{"compound": "amorphous InGaZnO4 with a surface OH density of 6.9 nm⁻²", "system": "Zn atom (bonded to 2 O of the surface) of the adsorbed product of the step O-H* + O-ZnEt* → (O)2Zn* + C2H6 (earlier: ZnEt2 binds at O-H and loses Et as C2H6), coverage 0.86 × 10¹⁴ cm⁻²", "method": "r2SCAN ΔSCF on r2SCAN+rVV10 geometries", "remark": "its lab check passed, but had no case like this; one small patch, and a learned potential made the glass; the surface is metastable, as it has a lower form; its calibration, in a metal, may not carry over; the product may have lower forms", "Zn 2p3/2 core ionization energy (relative to the vacuum level of the surface with no adsorbate, calibrated using one experimental peak) [eV]": 1027.67}